At the PBEsol ΔSCF on r²SCAN+rVV10 geometries level, a surface Hf atom (bonded to 6 O, and to F of the adsorbate; 3.0 Å below the adsorbate-free surface's top heavy atom) beside reacted HF (split into F (on Hf) and H (on O)) on amorphous HfO2 with 6.7 OH per nm² (coverage 0.84 per nm²) (remark: its lab check passed, but had no case like this; one small patch, and a learned potential made the glass; other products may be lower; less sure for a transition metal in a compound) shows a Hf 4f7/2 chemical shift referenced to the substrate's own Hf 4f7/2 line of 0.56 eV.